Q: What does PBEsol+SOC give for KSnH (#11)?
A: The hole effective mass m$_{h}$* harmonically averaged over directions is 0.261 m₀, the G$_{Hill}$ is 9.68 GPa, the modulus of elasticity (Hill average) is 24.07 GPa, the polycrystalline Poisson's ratio ν (Hill average) is 0.243 and the longitudinal wave velocity of the polycrystalline aggregate is 2.935 km s⁻¹.

Task: estimate the r²SCAN result for Cs$_{2}$PbZn$_{2}$O$_{4}$ (#12) (remark: without LO-TO splitting).
Answer: highest phonon wavenumber at q = 0 (without LO–TO splitting) 487 cm^-1

Q: What does MACE-MPA-0 (machine-learned potential) give for In$_{5}$PSb$_{4}$ (#160) ((0001) biaxial strain, ε = +3%)?
A: The lowest ω$_{opt}$(Γ) (< 0 if imaginary) is 26.84 cm^-1.

Q: What does r²SCAN give for MnCo7 (Fm-3m)?
A: The E$_{form}$ is 0.0 eV atom⁻¹.

Task: estimate the PET-MAD-S 1.6+D3(BJ) (machine-learned potential) result for MgZnSi$_{2}$P$_{4}$ (#82).
Answer: lowest ω$_{opt}$(Γ) (< 0 if imaginary) 112.9 cm^-1, lattice thermal conductivity at 300 K, averaged over x, y and z 19.50 W/(m K), κ$_{L}$ perpendicular to c at 300 K 19.94 W/(m K), κ$_{L}$,c(300 K) 18.60 W/(m K) and direction-averaged lattice contribution to the thermal conductivity at 300 K with every element isotopically pure 20.18 W/(m K)

Task: estimate the PBEsol+DMFT result for CoAlF5 (Immm).
Answer: largest paramagnetic-state d-shell local moment at long times 2.956 μ_B and maximum equal-time d-shell moment 2.965 μ_B

Task: estimate the r²SCAN result for BaSrZn$_{4}$ (#71) (remark: without LO-TO splitting).
Answer: highest phonon wavenumber at q = 0 (without LO–TO splitting) 148 cm^-1

Task: estimate the r²SCAN result for Ti$_{5}$MoCo$_{4}$ (#123) (ε$_{biax}$ = +1.5% in the (110) plane, all other strains zero).
Answer: lowest ω$_{opt}$(Γ) (< 0 if imaginary) 59.35 cm^-1

Task: estimate the GGA-PBEsol result for CoMn$_{8}$ (#139) (constrained to the CoNi$_{8}$ lattice).
Answer: lowest ω$_{opt}$(Γ) (< 0 if imaginary) 119.9 cm^-1

Task: estimate the optB86b-vdW+SOC result for HfIrCoAl (#216).
Answer: theoretical electronic band gap 0.0 eV

Q: What does r²SCAN give for Ga6N2P3As (P3m1) (+2% biaxial strain in the (0001) plane)?
A: The DOS near E$_{F}$ (about ±0.4 eV) is 0.046 states/eV per atom, the energy relative to the unstrained structure is 9.034 meV per atom and the ⟨σ$_{∥}$⟩ (tension positive) is 3.977 GPa.

Task: estimate the WC result for layered LiMoO2 (R-3m) (at 6 GPa).
Answer: theoretical electronic band gap 0.0 eV